According to r2SCAN with HSE06 band edges, the point defect Y_Ta in M'-YTaO4 in P2/c (optimal growth conditions for forming the defect) (remark: further charges may be stable) has a defect formation energy ΔHD,q (q = 0, EF = EV) of 3.84 eV, a defect formation energy ΔHD,q (q = -1, EF = EV) of 4.50 eV and a defect formation energy ΔHD,q (q = -2, EF = EV) of 6.18 eV.